Compound, Symmetry, System, Theory, Result
trigonal B4N2PAs, #156, +2.25% shear strain between [11-20] and [0001], DFT-LDA, density of states within about 0.2 eV of the Fermi energy 0.063 states/eV per atom
tetragonal Ta2WNb2, #107, -, optB88-vdW, density of states within about 0.2 eV of the Fermi energy 1.163 states/eV per atom
D019 Ni3Sn, -, -0.8% biaxial strain in the (0001) plane, DFT (PBEsol), density of states within about 0.2 eV of the Fermi energy 0.581 states/eV per atom; E(ε) − E(0) 1.771 meV/atom; mean in-plane stress σ_∥ (positive = tensile) -2.885 GPa
hexagonal Ti4C2GeZn, #187, -, SCAN, density of states within about 0.2 eV of the Fermi energy 0.429 states/eV per atom